Calculated properties

rev-vdW-DF2 run on the reaction (CH3)3CNH2* → CH3C(CH2)(CH3)NH2* + H* on Rh(111) precovered with 3.0 PF3 per nm², 1.01 nm² cell (remark: this method missed its lab check on clean surfaces' barriers; any barrier to entering the layer is left out) finished: transition-state level on the energy profile, with the gas-phase reactant as zero = -0.86 eV
r2SCAN run on In-Zn-O in the amorphous phase (In:Zn at. ratio 2:1), O atom (bonded to 4 In; 3.16 Å from the defect) at an O vacancy holding two H (charge 0; as two H on metals; the missing O was bonded to 4 In; nearest metals In at 1.9 Å, In at 2.1 Å, In at 2.4 Å, In at 2.6 Å and In at 3.4 Å) (remark: such values missed their lab check; a learned potential made the glass) finished: ¹⁷O quadrupolar coupling constant C_Q = 1.45 MHz, EFG tensor asymmetry = 0.53
RPBE on r²SCAN geometries run on zirconium diboride in P6/mmm, No. 191, Zr-site Ti (remark: not checked against measurements; may not be converged with the cell's size) finished: solution energy of Ti relative to bulk Ti and bulk Zr = 0.28 eV
PBEsol run on single Ti atom adsorbed on W(211) finished: energy change on exchange with a top-layer atom = 0.352 eV
CCSD(T)//ωB97X-D3(BJ) run on gas-phase dissociative electron attachment e⁻ + Zr(NMe2)(OH)3 → Zr(OH)3⁻ + NMe2 (remark: not checked against measurements) finished: thermochemical threshold Eth(0 K) = 3.37 eV
r2SCAN run on cubic diamond (carbon), substitutional Sc, spin state with total moment 1 μB for defect charge 0 and 0 μB for defect charge -1 (remark: the carrier changes its orbital on the way; from an extrapolated curve; such barriers missed their lab check, and real ones can be far lower) finished: height of the crossing point above the initial-state minimum in the configuration coordinate diagram, hole capture at q = -1 = 1.62 eV
ωB97M-V//r²SCAN+rVV10 run on fivefold site on the (011̄2) surface of GaF₃, reaction Ga* + 3 F* + 2 H2O(g) → Ga vacancy + GaF(OH)2(g) + 2 HF(g) at a top Ga atom (originally bonded to 5 F), surface area of 2.01 nm² per cell (remark: r2SCAN+rVV10 missed its lab check on which materials etch) finished: ΔE_rxn per atom removed (overall reaction) = 4.92 eV
HISS + transition-state theory with a kT/h prefactor run on Ge dangling bond with mixed back-bonding (two Si, one Ge) near SiO₂-covered relaxed Si₀.₅Ge₀.₅(001), 0.5 Å into the Si0.5Ge0.5 from interface 2, total charge 0, reaction: Ge-H + H′2 → Ge-H′ + HH′ (remark: one path at one site in one model; the same calculation in HSE06 missed its lab check) finished: decadic logarithm of the forward rate constant in 1/s, corrected for zero-point energy, at 125 °C = -18.6, decadic logarithm of the forward rate constant in 1/s, corrected for zero-point energy, at 400 °C = -5.5, log10 of the backward rate constant in s⁻¹, including ZPE correction, at 125 °C = -18.7, log10 of the backward rate constant in s⁻¹, including ZPE correction, at 400 °C = -5.6
DD-PBE0 on HSE06 geometries run on aluminum nitride, Be-Li pair (Be(Al)–Li(Al)), charge -1, spin 1, about C1 symmetry, nucleus: N with 1 Be at 1.78 Å, 2 Al at 1.89 to 1.91 Å and 1 Li at 2.18 Å, with the most spin finished: ¹⁴N isotropic hyperfine coupling constant = 10.0 MHz, nitrogen-14 anisotropic hyperfine parameter (A∥ − a)/2 = 17.9 MHz, ¹⁴N quadrupole coupling constant e²qQ/h = 5.68 MHz, Voronoi spin population of the atom = 0.771 electrons
HSE06 on r²SCAN geometries run on amorphous-phase In₂O₃, In atom (bonded to 5 O; 2.71 Å from the defect) at interstitial H (charge +1; as a hydroxyl; nearest metals In at 2.6 Å, In at 2.7 Å, In at 2.7 Å, In at 2.9 Å and In at 2.9 Å) (remark: such values missed their lab check, which had only other elements; a learned potential made the glass) finished: nuclear quadrupole interaction constant C_Q(¹¹⁵In) = 166 MHz
r²SCAN on HSE06 geometries run on h-BN in P63/mmc, B on N's site, at the measured lattice, charge +1, spin 1/2, about C1 symmetry, nucleus: N with 3 B at 1.44 to 1.47 Å, 2.81 Å from the atom with the most spin (remark: the state is in doubt) finished: ¹⁴N quadrupole coupling constant e²qQ/h = -0.41 MHz, Voronoi spin population of the atom = 0.037 electrons
r2SCAN run on amorphous 1:1:2 indium-gallium-zinc oxide, O atom (bonded to 2 In and 1 Zn; to 2 In and 2 Zn without the defect; 3.93 Å from the defect) at interstitial H (charge -1; as a hydroxyl; nearest metals Zn at 2.4 Å, Zn at 2.4 Å, Zn at 2.5 Å, Zn at 2.8 Å and In at 2.9 Å) (remark: not checked against measurements; a learned potential made the glass; it may ionize in a larger cell; metals trap two of the electrons, and in HSE06 such forms are almost never as stable as charge +1; includes a lasting rearrangement of the glass; without the cell's charged background, about 0.2 eV higher per unit of positive charge; with the core hole its sign may differ) finished: O 1s binding energy shift without final-state effects, relative to the O average in the defect-free film = -0.37 eV, initial-state O 1s core-level shift (CLS) from the same atom's binding energy in the pristine structure = -0.19 eV
r2SCAN run on Ti₂CN in I4₁/amd, No. 141, Be diffusion by exchange with a vacancy, ordered compound, not a random alloy, X_Ti–V_Ti pair (X = migrating atom) (remark: not checked against measurements; activation energies built on it missed their lab check) finished: Em (3D) = 3.47 eV, highest transition-state energy among the impurity hops, referenced to the ground-state impurity–vacancy complex = 3.47 eV
HSEsol run on monoclinic hafnia in P2₁/c, No. 14, In-Nb pair (In(Hf)–Nb(Hf)), lowest-energy configuration for each charge state (remark: not checked against measurements) finished: relaxation volume in charge state 0 = -0.7 Å³, slope of the defect formation energy versus biaxial strain in the (001) plane (tensile positive) for charge state 0 = 44 meV/%, ∂E_form/∂ε for [100] uniaxial loading with free lateral relaxation, tensile strain positive, charge 0 = 11 meV/%
r²SCAN-D4/SMD//B3LYP-D4 run on wet-etch step in which water, with the help of NH₃(aq), cleaves the B-O bond of BF₂-OSi(OH)₃ (model cluster for borosilicate glass), extra explicit waters: 3, etchant: 1 M, mechanism: associative (remark: this method missed its lab check; rough, as its top isn't a saddle) finished: effective activation Gibbs energy at 25 °C (maximum rise above the lowest preceding minimum, reactants included) = 73.7 kJ mol⁻¹, log10 of the per-bond transition state theory rate in s⁻¹ at 25 °C in 1 M etchant = -0.1
LAK with a full core hole on r²SCAN geometries run on amorphous In-Ga-Zn oxide (In:Ga:Zn = 1:3:6), O atom (neighbours Zn at 1.95 Å (which has 4 O), Zn at 1.97 Å (4 O), In at 2.14 Å (5 O), In at 2.28 Å (4 O); 3.15 Å from the defect) at an O vacancy (charge 0; the missing O was bonded to 3 In and 1 Zn; nearest metals In at 2.0 Å, Zn at 2.4 Å, In at 2.5 Å, In at 2.5 Å and In at 3.0 Å), 1 eV broadening, energy scale calibrated to ZnO's measured peak (remark: such values missed their lab check; a learned potential made the glass; it may ionize in a larger cell) finished: O K-edge absorption onset at a cross section of 0.25 Mb = 531.01 eV, center of gravity of the O K-edge absorption from 528 to 548 eV = 538.11 eV, location of the 1st of 3 maxima in the O K-edge absorption cross-section = 533.6 eV, energy position of oxygen K-edge XANES peak 2 of 3 = 537.2 eV, O K-edge photoabsorption peak location (no. 3 of 3) = 546.4 eV